Simulation summary

| Formula | System | Functional | Remark | Result |
|---|---|---|---|---|
| bare Ru(0001) | surface Ru atom (bonded to 9 Ru, and to Cl and Hf of the adsorbate; level with the adsorbate-free surface's top heavy atom) beside intact adsorbed HfCl4, coverage 0.99 per nm² | RPBE ΔSCF on r²SCAN+rVV10 geometries | its lab check passed, but had no case like this | core-level Ru 3d5/2 binding energy (from the Fermi level, calibrated to one measured line) 279.76 eV; core-level Ru 3d5/2 binding-energy shift (relative to the substrate's own line) -0.23 eV |
| clean (110)-oriented RuAl surface | surface Ru atom (bonded to 6 Al and 4 Ru, and to Si of the adsorbate; 0.1 Å above the adsorbate-free surface's top heavy atom; one of 2 alike) beside reacted SiCl2 (split into ClSi (on Al and Ru) and Cl (on Al and Ru)), coverage = 1.00/nm2 | PBEsol ΔSCF on r²SCAN+rVV10 geometries | its lab check passed, but had no case like this; its calibration, in a metal, may not carry over; other products may be lower | core-level Ru 3d5/2 binding energy (from the Fermi level, calibrated to one measured line) 278.81 eV |